Relaxed structures from a DFT study of Cd on Si's site at the Frank partial of interstitial type in Si (Fd-3m)

They can include metastable forms and reference structures, such as a clean host or a free molecule. Learned potentials proposed many of the starting structures, and made any amorphous part.

The defect in the dipole's cell (CdSi623), relaxed in r2SCAN:
624
Lattice="20.0514 -20.3168 -0.0005 20.2121 20.3168 -0.0013 0 0 15.3992" pbc="T T T"
Si 25.356 -12.396 0.016
Si 25.373 -10.053 0.048
Si 18.648 -9.761 0.019
Si 14.127 -9.147 0.009
Si 20.896 -9.017 0.034
Si 14.141 -6.76 0.044
Si 27.969 3.04 0.039
Si 23.334 5.916 0.05
Si 25.563 6.808 0.031
Si 18.8 9.016 0.032
Si 25.578 9.197 -0.001
Si 21.047 9.771 0.012
Si 14.339 12.384 0.025
Si 27.658 -9.525 0.086
Si 27.655 -7.142 0.093
Si 20.922 -6.669 0.066
Si 29.918 -6.563 0.096
Si 23.199 -5.988 0.078
Si 16.376 -5.893 0.063
Si 29.941 -4.163 0.131
Si 23.255 -3.62 0.104
Si 16.391 -3.515 0.109
Si 25.532 -2.908 0.115
Si 11.801 -2.811 0.119
Si 18.671 -2.737 0.111
Si 25.603 -0.52 0.127
Si 21.049 2.749 0.104
Si 23.327 3.534 0.09
Si 16.456 3.598 0.125
Si 16.498 5.974 0.088
Si 9.775 6.554 0.123
Si 18.777 6.665 0.066
Si 12.041 7.131 0.107
Si 12.039 9.511 0.088
Si 14.324 10.043 0.054
Si 18.725 -0.366 0.171
Si 21.003 0.375 0.158
Si 14.168 2.889 0.156
Si 9.754 4.159 0.172
Si 14.177 0.469 0.27
Si 11.914 -0.296 0.424
Cd 27.992 0.46 0.381
Si 8.29 -1.335 1.479
Si 6.002 -1.134 1.608
Si 31.408 1.397 1.61
Si 33.715 -1.11 1.71
Si 5.934 1.127 1.668
Si 33.684 1.156 1.692
Si 19.738 -19.148 1.783
Si 6.383 -4.761 1.847
Si 8.502 -3.63 1.844
Si 35.824 -1.95 1.768
Si 3.82 1.955 1.76
Si 37.805 1.982 1.782
Si 22.127 16.011 1.844
Si 22.08 18.352 1.751
Si 19.933 19.158 1.779
Si 24.11 -16.063 1.879
Si 17.554 -15.993 1.86
Si 19.75 -15.204 1.87
Si 26.438 -13.255 1.941
Si 13.088 -13.187 1.885
Si 19.752 -12.873 1.907
Si 15.27 -12.221 1.903
Si 21.987 -12.147 1.922
Si 15.278 -9.864 1.932
Si 10.811 -9.56 1.901
Si 17.507 -9.013 1.948
Si 10.857 -7.184 1.894
Si 33.331 -4.74 1.911
Si 35.624 -4.252 1.882
Si 31.192 3.701 1.857
Si 6.356 4.737 1.901
Si 33.311 4.806 1.866
Si 28.839 7.243 1.9
Si 22.196 9.033 1.939
Si 28.886 9.616 1.9
Si 24.421 9.902 1.921
Si 17.707 12.148 1.921
Si 24.428 12.257 1.889
Si 19.939 12.882 1.9
Si 13.252 13.25 1.944
Si 26.613 13.231 1.871
Si 19.935 15.213 1.864
Si 28.739 -10.446 2.016
Si 22.011 -9.812 1.957
Si 24.287 -9.187 1.975
Si 31.001 -7.504 2.014
Si 24.312 -6.825 2.002
Si 17.526 -6.652 1.984
Si 26.593 -6.204 2.021
Si 12.981 -6.026 1.973
Si 19.79 -5.879 1.995
Si 26.638 -3.799 2.04
Si 12.971 -3.591 2.034
Si 19.831 -3.514 2.028
Si 22.124 -2.786 2.03
Si 15.234 -2.737 2.041
Si 24.515 2.745 1.997
Si 19.892 3.526 2.025
Si 26.758 3.667 1.981
Si 19.921 5.89 1.992
Si 26.714 6.086 1.972
Si 13.109 6.199 2.035
Si 22.182 6.671 1.971
Si 15.39 6.817 2.01
Si 8.692 7.491 2.032
Si 15.412 9.18 1.979
Si 17.686 9.813 1.955
Si 10.956 10.434 2.012
Si 28.932 -3.211 2.138
Si 22.187 -0.406 2.07
Si 24.483 0.332 2.051
Si 17.58 0.419 2.103
Si 17.603 2.795 2.05
Si 10.79 3.152 2.131
Si 13.071 3.793 2.072
Si 15.311 -0.342 2.165
Si 10.872 0.716 2.425
Si 28.975 -0.821 2.454
Si 8.818 -0.065 3.341
Si 30.907 0.051 3.448
Si 5.025 -1.922 3.557
Si 7.141 1.597 3.583
Si 34.651 1.943 3.636
Si 20.727 -18.345 3.723
Si 32.579 -1.594 3.659
Si 2.869 -1.156 3.667
Si 36.822 -1.148 3.699
Si 2.819 1.156 3.69
Si 36.799 1.166 3.699
Si 18.911 18.353 3.704
Si 20.82 -16.003 3.793
Si 23.039 -15.267 3.807
Si 16.463 -15.226 3.792
Si 23.073 -12.954 3.845
Si 16.431 -12.903 3.824
Si 18.643 -12.098 3.836
Si 11.958 -10.224 3.827
Si 9.708 -6.532 3.809
Si 5.177 -4.21 3.763
Si 9.726 -4.143 3.792
Si 32.253 -3.883 3.835
Si 7.44 3.88 3.821
Si 29.963 4.188 3.798
Si 34.507 4.238 3.783
Si 29.988 6.575 3.814
Si 32.125 7.729 3.812
Si 27.739 10.264 3.826
Si 21.05 12.112 3.827
Si 27.784 12.626 3.803
Si 23.26 12.928 3.81
Si 16.614 12.953 3.843
Si 23.221 15.248 3.774
Si 16.644 15.267 3.807
Si 18.857 16.01 3.785
Si 25.354 -12.399 3.867
Si 25.371 -10.056 3.898
Si 18.651 -9.758 3.87
Si 27.656 -9.529 3.937
Si 14.119 -9.16 3.86
Si 20.9 -9.01 3.884
Si 27.659 -7.148 3.944
Si 14.138 -6.768 3.894
Si 20.928 -6.659 3.916
Si 23.207 -5.972 3.928
Si 16.374 -5.897 3.912
Si 21.056 2.747 3.946
Si 27.907 2.832 3.916
Si 23.339 3.523 3.918
Si 23.337 5.91 3.895
Si 16.498 5.972 3.937
Si 18.777 6.665 3.913
Si 25.558 6.819 3.885
Si 18.8 9.016 3.881
Si 25.575 9.204 3.854
Si 12.039 9.515 3.936
Si 21.046 9.771 3.861
Si 14.323 10.046 3.901
Si 14.337 12.389 3.868
Si 29.933 -6.6 3.97
Si 29.948 -4.221 4.01
Si 23.257 -3.596 3.956
Si 16.391 -3.517 3.957
Si 25.545 -2.889 3.97
Si 11.801 -2.811 3.969
Si 18.673 -2.739 3.957
Si 25.563 -0.466 4.044
Si 18.733 -0.367 4.012
Si 21.019 0.374 3.988
Si 14.168 2.888 4.004
Si 16.456 3.597 3.972
Si 9.755 4.16 4.021
Si 9.775 6.556 3.972
Si 12.041 7.134 3.955
Si 14.176 0.468 4.117
Si 27.838 0.28 4.202
Si 11.914 -0.297 4.272
Si 8.291 -1.334 5.329
Si 31.387 1.345 5.415
Si 6.003 -1.133 5.459
Si 5.942 1.127 5.516
Si 33.669 1.141 5.54
Si 19.703 -19.148 5.649
Si 35.856 -1.955 5.642
Si 33.754 -1.12 5.591
Si 3.83 1.955 5.609
Si 22.069 18.355 5.6
Si 19.918 19.158 5.629
Si 24.112 -16.063 5.728
Si 17.546 -15.999 5.715
Si 19.744 -15.208 5.724
Si 13.08 -13.206 5.735
Si 10.857 -7.19 5.743
Si 6.382 -4.758 5.697
Si 35.628 -4.256 5.733
Si 8.501 -3.628 5.694
Si 37.757 1.974 5.654
Si 31.184 3.653 5.7
Si 33.302 4.782 5.715
Si 28.84 7.217 5.749
Si 28.887 9.598 5.749
Si 24.426 12.26 5.74
Si 19.937 12.883 5.748
Si 26.61 13.235 5.721
Si 19.933 15.215 5.714
Si 22.123 16.014 5.692
Si 26.439 -13.256 5.791
Si 19.748 -12.876 5.758
Si 15.262 -12.231 5.752
Si 21.983 -12.149 5.773
Si 15.274 -9.873 5.782
Si 22.009 -9.813 5.807
Si 10.809 -9.57 5.75
Si 24.285 -9.188 5.824
Si 17.503 -9.018 5.798
Si 17.523 -6.656 5.833
Si 12.98 -6.03 5.822
Si 19.787 -5.882 5.845
Si 33.337 -4.75 5.752
Si 26.732 3.614 5.834
Si 6.357 4.736 5.75
Si 19.92 5.889 5.839
Si 26.718 6.057 5.801
Si 22.181 6.667 5.816
Si 22.195 9.031 5.787
Si 15.412 9.18 5.826
Si 17.686 9.813 5.803
Si 24.416 9.906 5.773
Si 17.706 12.149 5.769
Si 13.257 13.242 5.795
Si 28.741 -10.449 5.866
Si 31.01 -7.525 5.877
Si 24.309 -6.824 5.851
Si 26.59 -6.21 5.87
Si 26.626 -3.803 5.891
Si 12.97 -3.594 5.882
Si 19.822 -3.518 5.879
Si 28.903 -3.167 5.94
Si 22.112 -2.788 5.884
Si 15.233 -2.738 5.889
Si 22.143 -0.411 5.927
Si 17.58 0.418 5.944
Si 24.415 0.351 5.944
Si 24.476 2.75 5.86
Si 17.604 2.794 5.897
Si 19.893 3.525 5.868
Si 13.072 3.791 5.92
Si 13.11 6.196 5.882
Si 15.39 6.817 5.858
Si 8.693 7.489 5.882
Si 10.96 10.42 5.871
Si 15.311 -0.343 6.01
Si 10.791 3.152 5.979
Si 28.816 -0.719 6.222
Si 10.873 0.716 6.273
Si 8.821 -0.065 7.19
Si 30.825 0.03 7.256
Si 5.021 -1.92 7.406
Si 7.145 1.596 7.433
Si 32.525 -1.61 7.489
Si 2.863 -1.157 7.517
Si 2.828 1.154 7.533
Si 34.549 1.917 7.53
Si 20.739 -18.345 7.563
Si 20.825 -16.003 7.642
Si 16.449 -15.239 7.646
Si 5.176 -4.208 7.612
Si 9.727 -4.144 7.64
Si 36.834 -1.149 7.57
Si 36.732 1.162 7.579
Si 29.965 4.151 7.65
Si 34.486 4.218 7.642
Si 27.783 12.624 7.648
Si 23.219 15.253 7.622
Si 18.857 16.009 7.637
Si 18.921 18.353 7.567
Si 23.042 -15.265 7.656
Si 23.075 -12.952 7.694
Si 16.42 -12.915 7.675
Si 25.355 -12.397 7.716
Si 18.636 -12.105 7.686
Si 11.956 -10.23 7.676
Si 25.372 -10.054 7.747
Si 18.646 -9.763 7.72
Si 14.117 -9.165 7.709
Si 20.896 -9.014 7.734
Si 14.136 -6.772 7.743
Si 9.707 -6.533 7.655
Si 32.253 -3.901 7.675
Si 7.441 3.879 7.671
Si 23.328 5.915 7.746
Si 29.991 6.553 7.667
Si 25.56 6.798 7.722
Si 32.121 7.72 7.66
Si 18.798 9.016 7.73
Si 25.577 9.192 7.694
Si 21.045 9.77 7.709
Si 27.737 10.261 7.668
Si 21.048 12.112 7.676
Si 14.343 12.382 7.717
Si 16.618 12.949 7.694
Si 23.255 12.934 7.657
Si 16.646 15.263 7.659
Si 27.658 -9.53 7.787
Si 27.655 -7.147 7.793
Si 20.924 -6.662 7.767
Si 29.921 -6.578 7.805
Si 23.204 -5.975 7.779
Si 16.371 -5.9 7.762
Si 29.938 -4.176 7.83
Si 23.246 -3.598 7.81
Si 16.386 -3.52 7.807
Si 25.534 -2.891 7.822
Si 11.801 -2.811 7.817
Si 18.665 -2.741 7.808
Si 20.987 0.376 7.843
Si 21.039 2.749 7.799
Si 27.878 2.845 7.782
Si 23.316 3.534 7.78
Si 16.457 3.598 7.821
Si 16.497 5.973 7.786
Si 9.777 6.552 7.822
Si 18.775 6.665 7.762
Si 12.044 7.122 7.806
Si 12.045 9.497 7.785
Si 14.326 10.04 7.75
Si 25.507 -0.47 7.913
Si 18.713 -0.368 7.862
Si 14.169 2.889 7.854
Si 9.755 4.157 7.871
Si 27.761 0.326 8.04
Si 14.177 0.468 7.964
Si 11.915 -0.296 8.12
Si 8.293 -1.334 9.176
Si 6.005 -1.134 9.306
Si 31.192 1.239 9.33
Si 33.697 -1.144 9.434
Si 5.944 1.127 9.365
Si 33.522 1.108 9.447
Si 19.723 -19.15 9.484
Si 6.382 -4.758 9.544
Si 8.502 -3.628 9.542
Si 35.82 -1.952 9.488
Si 3.833 1.954 9.455
Si 37.783 1.974 9.484
Si 22.125 16.012 9.545
Si 22.075 18.352 9.456
Si 19.926 19.157 9.488
Si 24.113 -16.064 9.578
Si 17.555 -15.999 9.56
Si 19.75 -15.205 9.57
Si 26.439 -13.258 9.64
Si 13.063 -13.222 9.587
Si 19.752 -12.873 9.605
Si 15.252 -12.241 9.602
Si 21.988 -12.145 9.621
Si 15.269 -9.88 9.632
Si 10.808 -9.566 9.596
Si 17.499 -9.023 9.648
Si 10.856 -7.188 9.59
Si 33.338 -4.759 9.602
Si 35.625 -4.258 9.581
Si 31.146 3.592 9.576
Si 6.358 4.735 9.6
Si 33.277 4.758 9.57
Si 28.838 7.224 9.591
Si 22.193 9.034 9.636
Si 28.886 9.603 9.591
Si 24.414 9.909 9.609
Si 17.707 12.147 9.622
Si 24.425 12.262 9.581
Si 19.938 12.882 9.6
Si 13.258 13.234 9.64
Si 26.61 13.235 9.566
Si 19.933 15.214 9.565
Si 28.74 -10.454 9.714
Si 22.012 -9.809 9.656
Si 24.29 -9.183 9.674
Si 31.01 -7.533 9.701
Si 24.313 -6.816 9.702
Si 17.519 -6.66 9.683
Si 26.6 -6.203 9.721
Si 12.979 -6.029 9.67
Si 19.782 -5.886 9.695
Si 26.628 -3.784 9.744
Si 12.969 -3.593 9.732
Si 19.814 -3.521 9.729
Si 22.101 -2.79 9.737
Si 15.231 -2.738 9.74
Si 17.6 2.795 9.749
Si 24.46 2.757 9.715
Si 19.888 3.527 9.725
Si 26.715 3.631 9.698
Si 19.917 5.891 9.69
Si 26.711 6.07 9.653
Si 13.111 6.195 9.736
Si 22.177 6.67 9.669
Si 15.391 6.817 9.71
Si 8.693 7.486 9.731
Si 15.413 9.18 9.678
Si 17.687 9.812 9.655
Si 10.96 10.413 9.707
Si 28.925 -3.159 9.784
Si 22.108 -0.412 9.777
Si 17.571 0.419 9.798
Si 24.365 0.358 9.8
Si 10.792 3.151 9.83
Si 13.073 3.79 9.772
Si 15.305 -0.343 9.862
Si 28.766 -0.676 10.029
Si 10.875 0.715 10.123
Si 8.822 -0.066 11.04
Si 5.03 -1.923 11.255
Si 7.146 1.596 11.283
Si 34.595 1.931 11.335
Si 20.745 -18.344 11.405
Si 32.558 -1.645 11.382
Si 2.875 -1.156 11.366
Si 36.806 -1.151 11.419
Si 30.764 -0.129 11.435
Si 2.833 1.155 11.38
Si 36.76 1.163 11.391
Si 18.9 18.353 11.413
Si 20.825 -16.003 11.49
Si 23.042 -15.266 11.505
Si 16.462 -15.231 11.486
Si 23.075 -12.954 11.543
Si 16.428 -12.907 11.52
Si 18.642 -12.101 11.533
Si 11.955 -10.221 11.523
Si 9.707 -6.53 11.504
Si 5.179 -4.212 11.462
Si 9.726 -4.142 11.489
Si 32.266 -3.931 11.536
Si 7.442 3.88 11.521
Si 29.949 4.187 11.508
Si 34.505 4.23 11.477
Si 29.984 6.579 11.511
Si 32.119 7.733 11.51
Si 25.57 9.213 11.534
Si 27.737 10.268 11.512
Si 21.051 12.111 11.526
Si 27.783 12.629 11.494
Si 23.261 12.926 11.508
Si 16.615 12.951 11.545
Si 23.223 15.246 11.473
Si 16.643 15.266 11.51
Si 18.855 16.009 11.487
Si 25.354 -12.4 11.565
Si 25.371 -10.059 11.596
Si 18.649 -9.76 11.568
Si 27.655 -9.537 11.634
Si 14.117 -9.16 11.558
Si 20.899 -9.012 11.583
Si 27.656 -7.158 11.641
Si 14.136 -6.769 11.592
Si 20.924 -6.661 11.616
Si 29.929 -6.623 11.629
Si 23.204 -5.973 11.629
Si 16.371 -5.899 11.611
Si 29.957 -4.249 11.643
Si 27.86 2.881 11.646
Si 23.321 3.534 11.646
Si 23.328 5.918 11.597
Si 16.498 5.973 11.638
Si 18.777 6.664 11.615
Si 25.547 6.832 11.562
Si 18.8 9.015 11.582
Si 12.041 9.51 11.637
Si 21.047 9.77 11.561
Si 14.324 10.044 11.602
Si 14.338 12.387 11.572
Si 23.244 -3.598 11.659
Si 16.385 -3.519 11.657
Si 25.528 -2.885 11.674
Si 11.801 -2.81 11.668
Si 18.664 -2.74 11.66
Si 25.456 -0.461 11.749
Si 18.707 -0.367 11.715
Si 20.978 0.377 11.703
Si 21.041 2.75 11.654
Si 14.168 2.888 11.706
Si 16.455 3.598 11.674
Si 9.756 4.158 11.721
Si 9.777 6.554 11.672
Si 12.043 7.13 11.657
Si 27.676 0.361 11.848
Si 14.177 0.469 11.819
Si 11.914 -0.296 11.973
Si 8.294 -1.335 13.029
Si 6.007 -1.134 13.158
Si 5.944 1.126 13.214
Si 31.405 1.42 13.247
Si 19.726 -19.148 13.323
Si 33.699 -1.122 13.328
Si 29.217 -0.795 13.314
Si 33.677 1.14 13.271
Si 3.833 1.955 13.305
Si 37.788 1.978 13.316
Si 22.077 18.351 13.297
Si 19.929 19.158 13.324
Si 24.113 -16.063 13.427
Si 17.554 -15.996 13.408
Si 19.75 -15.204 13.419
Si 13.089 -13.18 13.431
Si 15.271 -12.219 13.448
Si 10.809 -9.559 13.446
Si 10.856 -7.183 13.439
Si 6.384 -4.76 13.395
Si 35.625 -4.256 13.435
Si 8.503 -3.63 13.393
Si 35.816 -1.951 13.356
Si 31.193 3.731 13.415
Si 6.358 4.736 13.45
Si 33.319 4.814 13.404
Si 28.836 7.244 13.441
Si 28.884 9.616 13.437
Si 24.429 12.256 13.437
Si 19.939 12.882 13.449
Si 26.613 13.232 13.418
Si 19.934 15.213 13.414
Si 22.126 16.01 13.393
Si 26.439 -13.256 13.49
Si 19.752 -12.873 13.455
Si 21.987 -12.146 13.47
Si 15.278 -9.863 13.48
Si 22.012 -9.81 13.505
Si 24.29 -9.185 13.522
Si 17.506 -9.014 13.496
Si 24.315 -6.82 13.549
Si 17.523 -6.653 13.532
Si 12.98 -6.026 13.521
Si 19.785 -5.882 13.545
Si 33.337 -4.757 13.472
Si 28.955 -3.221 13.549
Si 19.92 5.891 13.542
Si 26.699 6.108 13.48
Si 22.181 6.672 13.523
Si 22.196 9.034 13.488
Si 15.412 9.181 13.529
Si 17.686 9.813 13.505
Si 24.42 9.901 13.468
Si 17.706 12.148 13.471
Si 13.255 13.237 13.501
Si 28.74 -10.45 13.566
Si 31.003 -7.514 13.568
Si 26.601 -6.204 13.563
Si 26.641 -3.791 13.583
Si 12.97 -3.591 13.582
Si 19.82 -3.519 13.579
Si 22.108 -2.789 13.59
Si 15.232 -2.736 13.591
Si 22.122 -0.409 13.625
Si 17.601 2.795 13.601
Si 24.485 2.754 13.574
Si 19.89 3.527 13.578
Si 26.72 3.703 13.555
Si 13.072 3.792 13.622
Si 13.11 6.198 13.585
Si 15.39 6.818 13.56
Si 8.693 7.489 13.582
Si 10.957 10.427 13.564
Si 15.309 -0.342 13.716
Si 24.38 0.344 13.68
Si 17.577 0.419 13.656
Si 10.791 3.152 13.681
Si 10.873 0.716 13.975
Si 8.819 -0.065 14.892
Si 5.026 -1.923 15.104
Si 30.722 0.136 15.072
Si 7.14 1.596 15.137
Si 32.435 -1.566 15.22
Si 2.869 -1.157 15.213
Si 2.829 1.155 15.229
Si 36.81 1.169 15.246
Si 34.663 1.952 15.194
Si 20.741 -18.343 15.253
Si 20.824 -16.001 15.34
Si 16.463 -15.224 15.338
Si 5.179 -4.212 15.312
Si 9.727 -4.144 15.341
Si 36.845 -1.145 15.258
Si 34.505 4.244 15.33
Si 27.784 12.626 15.348
Si 23.223 15.247 15.322
Si 18.858 16.008 15.336
Si 18.928 18.351 15.257
Si 23.042 -15.265 15.355
Si 23.075 -12.951 15.393
Si 16.43 -12.902 15.372
Si 18.643 -12.1 15.384
Si 11.967 -10.197 15.374
Si 9.708 -6.532 15.357
Si 32.252 -3.877 15.385
Si 7.44 3.879 15.372
Si 29.99 4.299 15.353
Si 30.016 6.649 15.362
Si 32.145 7.768 15.36
Si 27.74 10.263 15.369
Si 21.051 12.112 15.377
Si 23.261 12.927 15.359
Si 16.616 12.95 15.394
Si 16.645 15.264 15.361
